Computed values

orthorhombic ZnCu14Rh [Amm2] by r²SCAN -> volume 11.7 Å³ per atom
EuFe2(SeO3)4 [P2/m], 151Eu Mössbauer spectrum by r²SCAN -> isomer shift against EuF3 (Eu) -7.5 mm/s